r2SCAN+rVV10 predicts that (C6H8ON5)(NO3) (space group P-1, No. 2) has a depth of the self-trapped hole's level of 1.00 eV and a hole self-trapping energy of 0.42 eV.
r2SCAN predicts that K2La(NO3)5·2H2O (space group Fdd2) has a depth of the self-trapped hole's level of 2.99 eV and a hole self-trapping energy of 1.36 eV.